Computed values

Compound  System  Theory  Remark  Result
reaction RuCp2* + H* → Ru(Cp)* + CpH* on Ru(10-11)  -  optB88-vdW//rev-vdW-DF2  this method puts whole depositions too far uphill  reaction energy E_rxn, non-interacting separate adsorbates -2.37 eV
4H-SiC(0001), with one H on each top Si atom  etch step (*C)3SiH + F(g) → (*C)3Si• + HF(g) (F• taking H), 0.98 nm² cell  rev-vdW-DF2//r2SCAN+rVV10  not checked against measurements; on the hexagonally stacked one of this polytype's two terraces  E(separated products) − E(separated reactants) -2.29 eV; reaction energy ΔEr (free reactants to adsorbed products, desorption excluded) -2.49 eV; desorption energy E_des of the volatile product 0.20 eV
methylated amorphous SiO2 (a model of SiOCH), with 2.8 Si-CH3 and 1.4 OH per nm²  reaction O-H* + Hf(NMe2)4 → O-Hf(NMe2)3* + HNMe2 (Hf(NMe2)4 = tetrakis(dimethylamido)hafnium) at a full inhibitor layer of acetic acid (bound by AcOH + OH* → C2H3O2* + H2O; 0.7 per nm²), 1.45 nm² cell  optB88-vdW//r2SCAN+rVV10  not checked against measurements; one patch of a glass that a learned potential made; the slab may have a lower form  reaction energy to the adsorbed products, relative to the separated reactants -1.74 eV; ΔE, separated reactants → separated products -0.95 eV
N2H4 + F → NH2NH + HF reaction with all species adsorbed on Ir(211)  -  optB88-vdW//rev-vdW-DF2  not checked against measurements  reaction energy E_rxn, non-interacting separate adsorbates 0.37 eV
cyclo[CH(O)CH2CHCHCHCHCH2CH]* + * → cyclo[C(O)CH2CHCHCHCHCH2CH]* + H* over Cu(111)  -  RPBE//rev-vdW-DF2  not checked against measurements  reaction energy E_rxn, non-interacting separate adsorbates -0.31 eV
CHC + O → C2 + OH reaction with all species adsorbed on Co(0001)  -  rev-vdW-DF2  not checked against measurements  reaction energy E_rxn, non-interacting separate adsorbates 0.79 eV
Si32P4O74 model of phosphosilicate glass with one phosphorus atom per eight silicon atoms  reaction Si-O + HBr → Si-Br + H-O of one molecule with one Si-O bond, one bond chosen as representative, 1.61 Å long, coordination 4 O at the attacked Si and 2 Si at the leaving O, angle at that O 162°  r2SCAN on r2SCAN+rVV10 geometries  the same calculation in r2SCAN+rVV10 missed its lab check on reaction energies; the glass is a bond-switching model; the attacked bond doesn't fully break  ΔrE relative to the infinitely separated molecule and glass, negative if exoergic 1.64 eV
cyclopentadienyl dissociation to cyclo[CCHCHCHCH] + H on NiSi(111) (Ni/Si-terminated, all species adsorbed)  -  r2SCAN+rVV10//rev-vdW-DF2  not checked against measurements  reaction energy E_rxn, non-interacting separate adsorbates 0.31 eV
decomposition of the SiH adsorbate to H and Si adatoms on molybdenum (111)  -  optB88-vdW//rev-vdW-DF2  not checked against measurements  reaction energy E_rxn, non-interacting separate adsorbates -0.44 eV
CH2OH(a) → CH2(a) + OH(a), Al3Sc(111), Al/Sc termination  -  optB88-vdW//rev-vdW-DF2  not checked against measurements  reaction energy E_rxn, non-interacting separate adsorbates -2.02 eV
OH-terminated amorphous Al2O3 (7.2 OH nm⁻²)  reaction O-H* + Ru(EtCp)2 → O-Ru(EtCp)* + EtCpH (Ru(EtCp)2 = bis(ethylcyclopentadienyl)ruthenium), slab cell with a surface area of 1.11 nm²  r2SCAN+rVV10  not checked against measurements; one patch of a glass that a learned potential made; the slab has a lower form  reaction energy to the adsorbed products, relative to the separated reactants 0.33 eV; ΔE, separated reactants → separated products 1.49 eV; energy required to desorb the gaseous product 1.17 eV
hydroxylated monoclinic ZrO2(-111) with 4.5 bridging OH nm⁻²  reaction O-H* + hexyne → O-(hexyne·H)* (hexyne = 3-hexyne), slab cell with a surface area of 1.33 nm²  rev-vdW-DF2//r2SCAN+rVV10  not checked against measurements  reaction energy from the separated reactants to the adsorbed products, with the surface annealed -1.10 eV
W(110) with 5.3 Cl per nm² on its terrace  etch step *WO2 + *Cl → WO2Cl(g) (the W is an adatom, and takes Cl from the terrace), 1.13 nm² cell  RPBE//r2SCAN+rVV10  not checked against measurements  reaction energy with the products still adsorbed 0.00 eV; ΔEr to the lowest-energy adsorbed product found -0.47 eV
*AlH(CH3)Br → *AlHBr + *CH3 on the Al-terminated (110) facet of Al3Ta  -  RPBE//rev-vdW-DF2  this method puts whole depositions too far uphill  reaction energy E_rxn, non-interacting separate adsorbates 0.58 eV
clean Ge(001) 2×1  reaction C (second layer) + Ge (top layer) → C (top layer) + Ge (second layer) (direct exchange between the top two layers; the two bonded atoms swap places directly, with no adatom or vacancy to help), lateral cell area of 2.56 nm²  RPBE//r2SCAN+rVV10  not checked against measurements  ΔrE 0.04 eV
hydrogenated a-SiCN containing 39 atom % H (Si36N22C28H54 supercell)  reaction Si-H + H2 → Si-H + H2 of one molecule with one Si-H bond, local environment of one typical 1.48 Å bond: 1 H, 1 N and 2 C around the attacked Si, 1 Si on the leaving H  r2SCAN+rVV10  this method missed its lab check on reaction energies; the glass is a bond-switching model; an exchange, so it measures only a rearrangement of the glass  energy of reaction (referenced to the free gas and pristine glass, with the byproduct desorbed to the gas phase, negative when favorable) 0.00 eV
reaction Al(C2H5)(EtCp)* → Al(EtCp)* + C2H5* on Al/Ni-terminated NiAl(110)  -  optB88-vdW//rev-vdW-DF2  this method puts whole depositions too far uphill  reaction energy E_rxn, non-interacting separate adsorbates -0.08 eV
decomposition of surface-bound NHNH to 2 surface-bound NH fragments on the Rh(211) facet  -  r2SCAN+rVV10//rev-vdW-DF2  not checked against measurements; the slab's lower magnetic state isn't used  reaction energy E_rxn, non-interacting separate adsorbates -1.07 eV
reaction HCl* + O* → OH* + Cl* on Si-terminated hexagonal MoSi2(10-11)  -  rev-vdW-DF2  not checked against measurements  reaction energy E_rxn, non-interacting separate adsorbates -1.21 eV
hydroxylated bixbyite In2O3(111), with 3.4 bridging OH per nm²  reaction O-H* + O-Sn(NMe2)3* → (O)2Sn(NMe2)2* + HNMe2 (later ligand exchange; following O-H* + Sn(NMe2)4 → O-Sn(NMe2)3* + HNMe2; the grafted Sn is bonded to one O of the surface), 1.78 nm² cell  r2SCAN+rVV10  not checked against measurements  reaction energy to infinitely separated products (best site among those sampled) 2.27 eV; ΔEr to the adsorbed product state, prior to desorption 1.06 eV
H abstraction from adsorbed cyclo[CH(SiH2)CHCHCHCH] giving adsorbed cyclo[CH(SiH)CHCHCHCH] and adsorbed H on Ru/Si-terminated CsCl-type RuSi(110)  -  optB88-vdW//rev-vdW-DF2  not checked against measurements  reaction energy E_rxn, non-interacting separate adsorbates 0.19 eV
bare Pt(111)  reaction MoO2Cl2 → MoO2Cl* + Cl* at a full inhibitor layer of trimethoxy(propyl)silane (bound by Si(nPr)(OMe)3 → SiC6H15O3* + ½ H2; 1.8 per nm²), 1.67 nm² cell  r2SCAN+rVV10  not checked against measurements  reaction energy to the adsorbed products, relative to the separated reactants -1.51 eV
CoH(PF3)2(a) → Co(PF3)2(a) + H(a) on CoAl(110)-Al/Co  -  RPBE//rev-vdW-DF2  this method puts whole depositions too far uphill  reaction energy E_rxn, non-interacting separate adsorbates -0.18 eV
reaction PtCl2(CO)(a) → PtCl(CO)(a) + Cl(a) on PtSi(011), Si termination, b < a < c axis convention  -  r2SCAN+rVV10//rev-vdW-DF2  this method puts whole depositions too far uphill  reaction energy E_rxn, non-interacting separate adsorbates -1.40 eV
dimer-reconstructed Si(100)-(2×1) surface with each dimer atom capped by one Cl  etch step (*Si)2SiCl2 → the surface without it + SiCl2(g) (SiCl2 leaving; once the site has reacted with 1 HCl), A = 1.18 nm² per surface cell  rev-vdW-DF2//r2SCAN+rVV10  not checked against measurements; includes the strain of a crowded layer  reaction energy with the products still adsorbed 1.83 eV
Si0.5Ge0.5(100)-(2×1), with one Cl on each dimer atom  etch step (*Si)GeCl3 + *Si-Cl → *Si-*Si + GeCl4(g), where the two that stay were already bonded before the step (GeCl4 leaving, with a neighbour's Cl; once the site has reacted with 2 Cl2), Ge site with initial d(Ge–Cl) = 2.17, 2.17, 2.17 Å and d(Ge–Si) = 2.52 Å, 1.22 nm² supercell  HSE06-D3(BJ)//r2SCAN+rVV10 with a ωB97M-V cluster correction  not checked against measurements; includes the strain of a crowded layer; one random arrangement of the alloy  reaction energy with the products still adsorbed 0.03 eV
SiClI2* → SiI2* + Cl* on the Si/Ti-terminated C54-TiSi2(131) surface (lattice parameters a < b < c)  -  optB88-vdW//rev-vdW-DF2  not checked against measurements  reaction energy E_rxn, non-interacting separate adsorbates -0.44 eV
OH-terminated amorphous Ta2O5 (4.7 OH nm⁻²)  reaction C5H7O2* + H* → Hacac at a full inhibitor layer of acetylacetone (enol) (bound by Hacac + OH* → C5H7O2* + H2O; 3.1 per nm²), slab cell with a surface area of 1.27 nm²  optB88-vdW//r2SCAN+rVV10  r2SCAN+rVV10 missed its lab check on layers' densities and losses; one patch of a glass that a learned potential made; other bonds change too; the slab has a lower form  reaction energy after desorption of the gaseous product 1.24 eV
the reaction SiH2N(CH3)2* → N(CH3)2* + SiH2* on Si-terminated tetragonal WSi2(112)  -  RPBE//rev-vdW-DF2  not checked against measurements  reaction energy E_rxn, non-interacting separate adsorbates -0.12 eV
amorphous SnO2 network  reaction Sn-O + HF → Sn-F + H-O of one molecule with one Sn-O bond, averaged over 3 representative bonds  PBE0-D3(BJ) on r2SCAN+rVV10 geometries  the same calculation in r2SCAN+rVV10 missed its lab check on reaction energies; a learned potential made the glass; the search is unsure in glasses with a metal; many such bonds gave no path; at some sites the attacked bond doesn't fully break  ΔrE relative to the infinitely separated molecule and glass, negative if exoergic 0.25 eV
reaction Al(C2H5)2(acac)* → Al(C2H5)(acac)* + C2H5* on Al/Ir-terminated IrAl(110)  acac: acetylacetonate  r2SCAN+rVV10//rev-vdW-DF2  this method puts whole depositions too far uphill; a bond is so stretched that an adsorbate may be little more than its pieces  reaction energy E_rxn, non-interacting separate adsorbates -0.71 eV
CH3N(C)CH2CH(CH3)O(ads) → CH3N(C)CH2CH(CH2)O(ads) + H(ads) on the Ni(111) surface  -  RPBE//rev-vdW-DF2  not checked against measurements  reaction energy E_rxn, non-interacting separate adsorbates 0.82 eV